DFT results

compound & symmetry & functional & result \\
\hline
La2YScO & P4/mmm & r2SCAN+rVV10 & O quadrupolar coupling magnitude 1.45 MHz; highest zero-field quadrupole resonance frequency of the O nuclei 0.434 MHz \\
ScRhZn2 & I4/mmm & r²SCAN & principal EFG component V_zz at the Sc site 4.87 ×10²¹ V/m²; Sc-site field-gradient asymmetry parameter 0.00; Sc quadrupolar coupling magnitude 25.9 MHz; highest zero-field quadrupole resonance frequency of the Sc nuclei 5.55 MHz; principal EFG component V_zz at the Rh site -1.10 ×10²¹ V/m²; Rh-site field-gradient asymmetry parameter 0.00 \\
Pd5Sn7 & I4mm & r²SCAN & imaginary part of the interband dielectric function at 0.5 eV 108; imaginary part of the interband dielectric function at 0.75 eV 67; imaginary part of the interband dielectric function at 1 eV 54; imaginary part of the interband dielectric function at 1.25 eV 39; imaginary part of the interband dielectric function at 1.5 eV 36; imaginary part of the interband dielectric function at 2 eV 23 \\
NaPuCl6 & P-31m & r2SCAN+rVV10 shifted to the HSE06 gap & n(E ⊥ c) at 589 nm 2.01; real part of the refractive index for E ∥ c at 589 nm 2.20 \\